According to LAK on r2SCAN geometries, an In atom (bonded to 5 O at 2.04 to 2.28 Å) in reduced-density amorphous InGaZnO4 (ρ = 5.53 g cm⁻³) (quenched structure 8, no defects) (remark: such values missed their lab check, which had only other elements; a learned potential made the glass) has a C_Q (e²qQ/h) of ¹¹⁵In of 301 MHz.
According to scalar-relativistic Hartree-Fock, the krypton–cadmium neutral-atom pair in isolation (zero of energy at infinitely separated atoms, lowest electronic state obtained) (remark: not checked against measurements) has an interaction potential at an internuclear distance of 3.5 Å of 0.167 eV.
At the PBEsol on r2SCAN geometries level, tantalum diffusing by the vacancy mechanism in moly disilicide in I4/mmm, tetragonal (on the Mo sublattice, in a pair with one Mo vacancy) (remark: not checked against measurements; may not be converged with the cell's size; a structure wasn't relaxed in its final electronic state) shows an impurity–vacancy binding energy (positive if attractive) of 0.04 eV.
At the rev-vdW-DF2 level, ZnO(10-10)-supported Au_2 (clean surface, wurtzite phase) (lowest-energy structure found, unreacted with the surface) (remark: the same calculation in r2SCAN+rVV10 missed its lab check) shows a per-atom dissociation energy of the supported cluster into isolated adatoms of 0.88 eV, a detachment energy of one atom to an isolated adatom of 1.75 eV, an energy per metal atom referenced to the bulk phase of the metal of 1.02 eV and an E_bind per atom, free-atom reference (positive = stable) of 2.35 eV.
According to transition-state theory on rev-vdW-DF2//r2SCAN+rVV10, butylamine adsorbed on amorphous Al2O3 with 7.2 OH per nm² (1.11 nm² cell) (remark: not checked against measurements; one patch of a glass that a learned potential made; the slab has a lower form) has an Arrhenius desorption activation energy of the intact molecule at 250 °C of 1.43 eV, a log10 of the rate constant for non-dissociative desorption in s⁻¹ at 150 °C of 1.2, a log10 of the rate constant for non-dissociative desorption in s⁻¹ at 250 °C of 4.5, a log10 of the rate constant for non-dissociative desorption in s⁻¹ at 350 °C of 6.7 and a log10 of the rate constant for non-dissociative desorption in s⁻¹ at 450 °C of 8.3.
At the RPBE//rev-vdW-DF2 level, cyclo[C(CHCH3)CHCHCHCHCH]* → cyclo[C(CHCH2)CHCHCHCHCH]* + H* on Mo(111) shows a forward activation barrier from the adsorbed reactant of 0.44 eV.
At the RPBE//rev-vdW-DF2 level, Ru(CH2CHCHCH) adsorbed on the Ru(10-15) surface (remark: the same calculation in rev-vdW-DF2 missed its lab check) shows an E_form (ref. Ru(s), CH4(g), H2(g)) of 3.91 eV.
According to optB86b-vdW on r2SCAN geometries, cobalt diffusing by the vacancy mechanism in nickel monosilicide in Pnma, orthorhombic (replacing silicon, paired with a vacancy on the Si sublattice, b shortest and c longest axis, rich limits from elemental solids or vacancy formation energy falling to zero, secondary compounds ignored) (remark: the same calculation in r2SCAN missed its lab check; an upper bound; diffusion in real samples may be far faster) has an Ea for diffusion, equilibrium cv, Ni-rich of 1.61 eV and an Ea for diffusion, equilibrium cv, Si-rich of 2.59 eV.